r2SCAN run on MnAl2Si (P63/mmc) finished: enthalpy of formation = -0.19 eV per atom
r2SCAN run on CuIn (P6/mmm) finished: enthalpy of formation = -0.06 eV per atom
r²SCAN+rVV10 run on RbSe3S (P-1) finished: enthalpy of formation = -0.43 eV per atom
r2SCAN run on PdAg14Au (Amm2) finished: enthalpy of formation = -0.03 eV per atom
r2SCAN run on Ga3Bi (P4mm) finished: enthalpy of formation = 0.15 eV per atom
r2SCAN run on La5PdIn4 (P4/mmm) finished: enthalpy of formation = -0.66 eV per atom
r2SCAN run on LaRuGeN (P4/nmm) finished: enthalpy of formation = -0.90 eV per atom
r2SCAN run on Cs3RbTe2O8 (P-3m1) finished: enthalpy of formation = -1.53 eV per atom
r2SCAN run on LiCuMg2O4 (C2/c) finished: enthalpy of formation = -2.06 eV per atom
r2SCAN run on K3LaTe2O9 (P63/mmc) finished: enthalpy of formation = -1.94 eV per atom
r²SCAN+U+rVV10 run on CuCl2·2H2O (Pmna) finished: enthalpy of formation = -0.98 eV per atom [experiment: formation enthalpy = -821 kJ/mol for CuCl2(H2O)2, or -0.945 eV/atom (298 K)]
r2SCAN run on Fe6NiPt5 (Immm) finished: enthalpy of formation = -0.30 eV per atom